Within hybrid DFT (HSE06), a SnPd(10-10) slab (space group P63/mmc) (14.1 Å film) is found to have a workfunction of 4.19 eV.

a Zn2Zr3O(001) slab (space group P4132) (5.4 Å film) was studied in optPBE-vdW, where its workfunction equals 3.65 eV.

an Ag7Au3(001) slab (space group C2/m) (14.3 Å film) was studied in DFT (r2SCAN), where its workfunction equals 4.42 eV.

Within hybrid DFT (HSE06), an ordered Mg0.8Zn0.2Ag(110) slab (space group P4/mmm) (6.9 Å film) is found to have a workfunction of 4.05 eV.

A (100) film of BaAg2GaGe (about 9 Å thick (on the ordered crystal's own axes), with Zn for the outermost Ag) was studied in DFT (r2SCAN), where its workfunction equals 3.47 eV.

Within HSE03, the (0001) surface of TiMo2 (space group P-3m1) (8.3 Å film) is found to have a workfunction of 3.71 eV.

A film, in (100) orientation, of NbZr2 (about 8 Å thick, with Ta for the outermost Nb) was studied in v2-sregTM, where its workfunction equals 3.43 eV.

a CuPtLa3(010) slab (space group C2/m) (6.1 Å film) was studied in hybrid DFT (HSE06), where its workfunction equals 2.84 eV.

a Zr2Hf6N(111) slab (space group Fm-3m) (20.6 Å film) was studied in optB88-vdW, where its workfunction equals 4.84 eV.

Within hybrid DFT (HSE06), a film, in (11-20) orientation, of Ga2Au2ScY (about 9 Å thick) is found to have a workfunction of 4.29 eV.

a MoW2Nb2(110) slab (space group Fmm2) (6.5 Å film) was studied in DFT (PBEsol), where its workfunction equals 4.06 eV.

Within DFT (r2SCAN), the (100) surface of Hf2TiMoSi2 (space group P21/m) (13.8 Å film) is found to have a workfunction of 3.18 eV.

a Ga2Ti(001) slab (space group I41/amd) (18.1 Å film) was studied in vdW-DF-cx, where its workfunction equals 3.88 eV.

A film, in (10-10) orientation, of AlFe3 (about 9 Å thick ({10-10} on the underlying hexagonal axes)) was studied in hybrid DFT (HSE06) (remark: doubtful), where its workfunction equals 4.42 eV.

Within hybrid DFT (HSE06), the (001) surface of Sc2ZrN3 (space group Immm) (14.3 Å film) is found to have a workfunction of 2.11 eV.

Within rev-vdW-DF2, a film, in (001) orientation, of Sn2Ag2Ba3 (about 8 Å thick (on the ordered crystal's own axes)) is found to have a workfunction of 2.92 eV.

a Ti2HfN2(100) slab (space group Immm) (7.7 Å film) was studied in DFT (r2SCAN), where its workfunction equals 3.29 eV.

Within r²SCAN+D3(BJ)-ATM, a NbZr2HfN4(110) slab (space group P4/mmm) (6.7 Å film) is found to have a workfunction of 2.21 eV.

an AlMo2Ti(110) slab (space group F-43m) (6.6 Å film) was studied in DFT (PBEsol), where its workfunction equals 4.52 eV.

Within hybrid DFT (HSE06), a (11-20) film of BaRhCu2 (about 8 Å thick (on the ordered crystal's own axes), with Pd for the outermost Cu) is found to have a workfunction of 3.43 eV.

an Al3PdSr(100) slab (space group I4mm) (6.5 Å film) was studied in optB86b-vdW, where its workfunction equals 3.62 eV.

a CuSrGe(001) slab (space group P213) (9.7 Å film) was studied in DFT (PBEsol), where its workfunction equals 3.23 eV.

Within MGGAC, the (001) surface of RuRh5Al6 (space group Immm) (18.9 Å film) is found to have a workfunction of 4.80 eV.

The (100) face of orthorhombic gersdorffite (NiAsS) (8.4 Å film) was studied in DFT (r2SCAN), where its workfunction equals 5.02 eV.